Calculated properties

According to r2SCAN meta-GGA, wurtzite AlN containing 8.33 at.% boron relative to total cations ((0001)-oriented film at +1% epitaxial strain, biaxial, one Al₄₄B₄N₄₈ special quasirandom structure, uniform switching through the hexagonal layered (h-BN-type) phase) (remark: not checked against measurements) has a switching barrier E_b of 343.4 meV per formula unit and a relative energy of the reversed state (initial state = 0, dopants not redistributed) of 0.0 meV per formula unit.

According to ωB97M-V//ωB97X-D3(BJ), the gas-phase DI channel e⁻ + GeF₃Cl → 2e⁻ + GeF₂Cl⁺ + F (remark: not checked against measurements) has a 0 K thermochemical limit for the reaction of 14.58 eV.

According to scalar-relativistic ωB97M-V, an isolated pair of neutral Na and Ta atoms (lowest electronic state found, relative to the separate atoms) (remark: not checked against measurements) has a two-body interaction energy at 0.25 Å separation of 7663.1 eV, a two-body interaction energy at 0.3 Å separation of 4897.7 eV, a two-body interaction energy at 0.35 Å separation of 3247.5 eV, a two-body interaction energy at 0.4 Å separation of 2245.0 eV, a two-body interaction energy at 0.45 Å separation of 1602.3 eV and a two-body interaction energy at 0.5 Å separation of 1165.5 eV.

According to r2SCAN meta-GGA, an Al atom (bonded to 1 H at 1.68 Å and 3 O at 1.74 to 1.80 Å; bonded to the added H; 2.8 Å into the amorphous Al2O3 from the electrode's outer plane) at H on O's site (1.8 Å into the amorphous Al2O3 from the electrode's outer plane) in a stack of TiN(001)/amorphous Al₂O₃/TiN(001) with an excess of 5.2 O atoms nm⁻² (remark: one small model of the interface; the stack has a lower, rebuilt form) has a Bader charge on Al in the ground state of 2.54 e and a number of screening electrons drawn onto the core-hole atom in states within roughly 1 eV of the Fermi energy of 0.01.